Calculated properties

At the r²SCAN+U+rVV10 level, Ni3Si2O5(OH)4 (P31m) shows a cell volume per atom of 9.7 Å³/atom. At the r2SCAN level, a small electron polaron in Ti3Sn7O20 (Cmmm) shows an E_trap of 0.29 eV, an E_c − E_t of 0.94 eV, a structural distortion energy ΔE_dist of 0.65 eV and a migration barrier of 0.14 eV. According to r2SCAN, Sc4SiS2 (Cmcm) has a nearest-neighbour bond length d(Sc–S) of 2.49 angstrom and a nearest-neighbour bond length d(Sc–Si) of 2.68 angstrom. At the r2SCAN level, a (101)-oriented surface of Ti2Mn2CoIrSi2 (P-4m2) (terminated by 2 Mn, with 2 Si beneath, from the bulk band edges) shows an E_vac − E_VBM of 3.48 eV.